{"formula": "reaction Ir(MeCp)(cod)* → Ir(cyclo[CCH2CH2CHCHCH2CH2CH])(MeCp)* + H* on Ir(211) precovered with 7.7 CO per nm²", "case": "1.82 nm² cell, cod: 1,5-cyclooctadiene", "xc": "harmonic transition-state theory on RPBE//rev-vdW-DF2", "remark": "may be too fast, as any rise to the separated fragments isn't counted; the reactant is unbound in this method, so this means little", "log10 of the forward rate constant in s⁻¹ (200 °C)": -27.4, "log10 of the forward rate constant in s⁻¹ (300 °C)": -20.7, "log10 of the forward rate constant in s⁻¹ (400 °C)": -16.0}
{"formula": "reaction N2H4* → 2 NH2* on Ru(0001) precovered with 2.9 tmm per nm²", "case": "1.02 nm² cell, tmm: trimethylenemethane", "xc": "harmonic transition-state theory on RPBE//rev-vdW-DF2", "remark": "the reactant is unbound in this method, so this means little", "log10 of the forward rate constant in s⁻¹ (200 °C)": 9.5, "log10 of the forward rate constant in s⁻¹ (300 °C)": 10.2, "log10 of the forward rate constant in s⁻¹ (400 °C)": 10.7}
{"formula": "the reaction RhO(acac)* → RhO* + acac* on Rh(100)", "case": "acac: acetylacetonate", "xc": "harmonic transition-state theory on r2SCAN+rVV10//rev-vdW-DF2", "remark": "the same calculation in rev-vdW-DF2 missed its lab check on barriers", "log10 of the forward rate constant in s⁻¹ (200 °C)": 5.7, "log10 of the forward rate constant in s⁻¹ (300 °C)": 6.9, "log10 of the forward rate constant in s⁻¹ (400 °C)": 7.8, "log10 of the backward rate constant in s⁻¹ (300 °C, per site at unit coverages)": 9.6}
{"formula": "reaction Mo((CH3)3CN)2(N(CH3)2)2* → Mo((CH3)3CN)2(N(CH3)2)* + N(CH3)2* on Mo(321) precovered with 5.4 CO per nm²", "case": "in-plane cell area 1.67 nm²", "xc": "harmonic transition-state theory on RPBE//rev-vdW-DF2", "remark": "the barrier may be far too high, as the path may not begin at the reactant's lowest pose; may be too fast, as any rise to the separated fragments isn't counted; the reactant is unbound in this method, so this means little", "log10 of the forward rate constant in s⁻¹ (200 °C)": 1.8, "log10 of the forward rate constant in s⁻¹ (300 °C)": 3.5, "log10 of the forward rate constant in s⁻¹ (400 °C)": 4.6}